DFT results

* single Sb adatom at a square-microfacet (A-type) step on the Pd(111) surface: transition-state theory on r2SCAN+rVV10 with PBEsol's prefactor (remark: this method missed its lab check on barriers; the slab's magnetism may be an artefact) step-down hop rate per path at 25 °C 0.0038 s⁻¹, step-down hop rate per path at 100 °C 3.6 s⁻¹, step-down hop rate per path at 250 °C 8600 s⁻¹, step-down hop rate per path at 400 °C 650000 s⁻¹
* diamond(100)-(2×1), with one H on each dimer atom, after replacing 7.9 H per nm² by Cl, removal of one surface atom as CCl2(g), 1.01 nm² surface cell: r2SCAN+rVV10 (remark: not checked against measurements; an upper bound) ΔE_rem (minimum over sites found, any ligands supplied by the surface) 9.65 eV
* 4H-silicon carbide, defect pair of Si-site Be and Si-site Ti, 4H polytype, charge 0, spin 1, on the hexagonal site of Si and the quasi-cubic site of Si, about Cs symmetry, nucleus: Be with 4 C at 1.79 to 2.05 Å, part of the defect, 2.04 Å from the atom with the most spin: HSE smallest in absolute value of the three ⁹Be principal hyperfine couplings 4.11 MHz, principal ⁹Be hyperfine coupling of middle magnitude 4.86 MHz, ⁹Be hyperfine eigenvalue with the largest magnitude 6.75 MHz
* Ga-Zn-O in the amorphous phase (Ga:Zn at. ratio 1:5), Zn atom (bonded to 4 O; 3.96 Å from the defect) at an O vacancy (charge 0; the missing O was bonded to 1 Ga and 3 Zn; nearest metals Zn at 1.6 Å, Ga at 1.6 Å, Zn at 2.4 Å, Zn at 2.4 Å and Ga at 3.2 Å): LAK on r2SCAN geometries (remark: such values missed their lab check; a learned potential made the glass) ⁶⁷Zn C_Q -13.4 MHz
* Be substituted at the Ti position in non-crystalline TiN, avg. over sites: PBEsol on r2SCAN geometries (remark: not checked against measurements; a learned potential made the glass; only 1 site gave a value; sites were chosen for an easy hop of the host's atom) migration barrier into a neighboring Ti vacancy 0.28 eV, ΔQ relative to Ti self-diffusion (ΔEm − Eb, vacancy mechanism, Eb > 0 for attraction) -0.88 eV
* a-In–Ga–Zn–O with cation ratio In:Ga:Zn = 2:1:2, O atom (bonded to 1 In and 2 Zn; 3.58 Å from the defect) at an O vacancy holding one H (charge +1; as H on metal; the missing O was bonded to 2 In and 1 Zn; nearest metals In at 2.1 Å, Zn at 2.5 Å, Zn at 2.6 Å, In at 2.7 Å and Zn at 3.2 Å): LAK on r2SCAN geometries (remark: such values missed their lab check; a learned potential made the glass) C_Q (e²qQ/h) of ¹⁷O -4.19 MHz
* 2×1-reconstructed Ge(001), otherwise H-terminated, reaction CH2CH(CH3)2* → H* + CH2C(CH3)2(g) (β-hydride elimination; the group's β H atom goes to the Ge atom that bore the alkyl) at the two atoms of one dimer (Ge-CH2CH(CH3)2 and Ge-H), 2.56 nm² surface cell: r2SCAN+rVV10 transition-state interatomic distance of the H–Ge bond made in the reaction 1.68 Å, R(C-H) in the transition-state geometry, bond broken 1.99 Å, TS bond length of the shorter of the two Ge–C bonds that are cleaved 2.14 Å, transition-state interatomic distance of the Ge–C bond broken in the reaction, larger of two values 2.53 Å, lower limit of the transition-state imaginary frequency 488 cm^-1
* rearranged amorphous SiO₂ with OH, then modified by adding 4.1 HF per nm², recoil ejection of H2O from the surface, H₂O kicked as a whole along the outward surface normal, no covalent bonds to the surface, H outermost, 1.45 nm² cell, 0 K: r²SCAN (remark: not checked against measurements; a learned potential made the glass) neutral H₂O removal energy at frozen geometry 0.80 eV